With r²SCAN+rVV10, we obtain for the (10-10) facet of F3 Ir1 in R-3c (5.7 Å film) an ionization potential (IP) of 6.44 eV.